DFT results

* CaSb (space group P6_3/mmc, #194), (0001)-plane biaxial strain: +1.5%: r²SCAN (remark: doubtful: the k-mesh, or the interpolation on it, may be too coarse) strain energy 4.328 meV/atom, average in-plane stress (tensile positive) 1.339 GPa
* In2Al2NAs3 (space group Pmm2), +2% uniaxial strain along [001]: GFN1-xTB (tight binding) (remark: doubtful: it relaxed to a cell whose proportions differ from the given one's by over 8%) strain energy 0.402 meV/atom, tension-positive uniaxial stress 0.313 GPa